Calculations on cinnabar-type CdTe in P3121 (+1.5% biaxial strain in the (0001) plane) with DFT-PBE yield a total energy per atom referenced to zero strain of 1.658 meV atom⁻¹ and a mean in-plane stress σ∥ (positive = tensile) of 0.610 GPa.
With PET-OMat-S (machine-learned potential), we obtain for ordered MgS0.5Se0.5 in P-4m2, no. 115 ((001) plane strained biaxially by +2.4%) a total energy per atom referenced to zero strain of 3.997 meV atom⁻¹ and a mean in-plane stress σ∥ (positive = tensile) of 1.044 GPa.
Calculations on CoNiSi4 in P4/mmm, no. 123 (-2.4% [100] uniaxial strain, lateral dimensions fixed) with GFN1-xTB (tight binding) yield a total energy per atom referenced to zero strain of 4.327 meV atom⁻¹ and a uniaxial stress (tension positive) of -4.661 GPa.
With AM05, we obtain for ordered CdSe0.5Te0.5 in P3m1, no. 156 (uniaxially strained by -1% along [1-100]) a total energy per atom referenced to zero strain of 0.405 meV atom⁻¹ and a uniaxial stress (tension positive) of -0.414 GPa.
Calculations on NaAgClBr in R3m, no. 160 ((0001) plane strained biaxially by +2%) with MACE-MPA-0 (machine-learned potential) yield a total energy per atom referenced to zero strain of 2.238 meV atom⁻¹ and a mean in-plane stress σ∥ (positive = tensile) of 0.712 GPa.
Calculations on ordered Ta0.25Nb0.75O2 in C2/m, no. 12 (uniaxially strained by -1% along [100]) with MACE-MPA-0 (machine-learned potential) yield a total energy per atom referenced to zero strain of 0.488 meV atom⁻¹ and a uniaxial stress (tension positive) of -1.257 GPa.
With non-SCC DFTB (tight binding), we obtain for alpha-cristobalite silica (under biaxial strain of +1.5% in the (001) plane, other dimensions fixed) a total energy per atom referenced to zero strain of 1.397 meV atom⁻¹ and a mean in-plane stress σ∥ (positive = tensile) of 1.087 GPa.
With SevenNet-0 (machine-learned potential), we obtain for ordered Hf0.25Zr0.75N in C2/m, no. 12 (+2.4% [010] uniaxial strain, lateral dimensions fixed) a total energy per atom referenced to zero strain of 8.142 meV atom⁻¹ and a uniaxial stress (tension positive) of 8.761 GPa.
Calculations on Ga3AlO6 in R3 (+1% biaxial strain in the (0001) plane) with GFN1-xTB (tight binding) yield a total energy per atom referenced to zero strain of 1.941 meV atom⁻¹ and a mean in-plane stress σ∥ (positive = tensile) of 2.938 GPa.
Calculations on InBi in Pmmn (-2% biaxial strain in the (001) plane) with r²SCAN+D4 (remark: doubtful: it includes the strain energy of another functional's geometry) yield a total energy per atom referenced to zero strain of 9.723 meV atom⁻¹.
Calculations on GeHf2O6 in C222 (-1% biaxial strain in the (100) plane) with DFT-PBE yield a total energy per atom referenced to zero strain of 1.159 meV atom⁻¹ and a mean in-plane stress σ∥ (positive = tensile) of -0.758 GPa.
With DFT-PBE, we obtain for ordered Zn0.5Hg0.5S in P-4m2, no. 115 (+1.5% [100] uniaxial strain, lateral dimensions fixed) a total energy per atom referenced to zero strain of 1.479 meV atom⁻¹ and a uniaxial stress (tension positive) of 1.270 GPa.
With DFT-PBEsol, we obtain for KLiTe in P4/nmm, no. 129 ((001) plane strained biaxially by +2%) a total energy per atom referenced to zero strain of 2.797 meV atom⁻¹ and a mean in-plane stress σ∥ (positive = tensile) of 0.733 GPa.
With r²SCAN+D3(BJ), we obtain for ZrS3 in P21/m (+2% biaxial strain in the (001) plane) a total energy per atom referenced to zero strain of 7.414 meV atom⁻¹ and a mean in-plane stress σ∥ (positive = tensile) of 2.767 GPa.
Calculations on BaSrZr2O6 in P4/mmm (+2.4% biaxial strain in the (001) plane) with rigid-ion Morse (force field) yield a total energy per atom referenced to zero strain of 20.61 meV atom⁻¹ and a mean in-plane stress σ∥ (positive = tensile) of 8.845 GPa.
Calculations on beta-silicon nitride ((11-20) plane strained biaxially by +0.8%) with PET-OMAD-S (machine-learned potential) yield a total energy per atom referenced to zero strain of 1.844 meV atom⁻¹ and a mean in-plane stress σ∥ (positive = tensile) of 3.502 GPa.
Calculations on WTiO4 in P21/c, no. 14 (uniaxially strained by +2% along [100]) with PET-OMat-S (machine-learned potential) yield a total energy per atom referenced to zero strain of 2.102 meV atom⁻¹ and a uniaxial stress (tension positive) of 3.173 GPa.
With PET-OMat-S (machine-learned potential), we obtain for SnGe2O6 in C2, no. 5 ((001) plane strained biaxially by -2.4%) a total energy per atom referenced to zero strain of 3.071 meV atom⁻¹ and a mean in-plane stress σ∥ (positive = tensile) of -1.325 GPa.
With DFT-PBE, we obtain for 2H-silver indium oxide ((0001) plane strained biaxially by -1%) a total energy per atom referenced to zero strain of 1.873 meV atom⁻¹ and a mean in-plane stress σ∥ (positive = tensile) of -1.897 GPa.
With PET-OMat-S+D3(BJ) (machine-learned potential), we obtain for HfSnS4 in P3m1, no. 156 ((0001) plane strained biaxially by -1%) a total energy per atom referenced to zero strain of 2.358 meV atom⁻¹ and a mean in-plane stress σ∥ (positive = tensile) of -1.725 GPa.
Calculations on MgZn5O6 in P-3m1, no. 164 (uniaxially strained by -1% along [11-20]) with PET-OMAD-S (machine-learned potential) yield a total energy per atom referenced to zero strain of 0.683 meV atom⁻¹ and a uniaxial stress (tension positive) of -2.281 GPa.
Calculations on Dion–Jacobson layered perovskite CsLaNb2O7 (uniaxially strained by +1.5% along [001]) with DFT-PBEsol yield a total energy per atom referenced to zero strain of 0.660 meV atom⁻¹ and a uniaxial stress (tension positive) of 1.079 GPa.
Calculations on In6P5As in C222, no. 21 ((001) plane strained biaxially by +3%) with PET-OMAD-S (machine-learned potential) yield a total energy per atom referenced to zero strain of 11.39 meV atom⁻¹ and a mean in-plane stress σ∥ (positive = tensile) of 2.264 GPa.
Calculations on Si5C3 in Pm, no. 6 (uniaxially strained by +2% along [100]) with PET-MAD-S 1.6 (machine-learned potential) yield a total energy per atom referenced to zero strain of 4.339 meV atom⁻¹ and a uniaxial stress (tension positive) of 5.647 GPa.
Calculations on silver bismuthate in R-3, no. 148 (uniaxially strained by +1.2% along [0001]) with PET-OMat-S (machine-learned potential) yield a total energy per atom referenced to zero strain of 0.388 meV atom⁻¹ and a uniaxial stress (tension positive) of 0.664 GPa.
Calculations on LaHg2 in P6/mmm (-2% biaxial strain in the (0001) plane) with PET-OMat-S (machine-learned potential) yield a total energy per atom referenced to zero strain of 5.909 meV atom⁻¹ and a mean in-plane stress σ∥ (positive = tensile) of -1.740 GPa.
With MACE-MPA-0+D3(BJ) (machine-learned potential), we obtain for Td-tantalum iridium telluride ((001) plane strained biaxially by +2%) a total energy per atom referenced to zero strain of 8.614 meV atom⁻¹ and a mean in-plane stress σ∥ (positive = tensile) of 2.630 GPa.
Calculations on K2NaScF6 in P4/mmm, no. 123 ((110) plane strained biaxially by +0.8%) with DFT-PBE yield a total energy per atom referenced to zero strain of 0.268 meV atom⁻¹ and a mean in-plane stress σ∥ (positive = tensile) of 0.723 GPa.
Calculations on kesterite-type CZTS ((001) plane strained biaxially by +3%) with PET-OMat-S (machine-learned potential) yield a total energy per atom referenced to zero strain of 8.175 meV atom⁻¹ and a mean in-plane stress σ∥ (positive = tensile) of 2.076 GPa.
With DFT-PBE, we obtain for Zn3P2O8 in C2/c, no. 15 (uniaxially strained by +1.2% along [001]) a total energy per atom referenced to zero strain of 0.158 meV atom⁻¹ and a uniaxial stress (tension positive) of 0.512 GPa.
Calculations on 6H-barium titanate (uniaxially strained by -2% along [1-100]) with DFT-r2SCAN yield a total energy per atom referenced to zero strain of 4.076 meV atom⁻¹ and a uniaxial stress (tension positive) of -4.988 GPa.
With DFT-PBEsol, we obtain for a 2D sheet of tungsten disulfide (biaxial in-plane strain ε = +2%) a total energy per atom referenced to zero strain of 11.22 meV atom⁻¹ and a mean in-plane 2D stress (positive = tensile) of 3.053 N/m.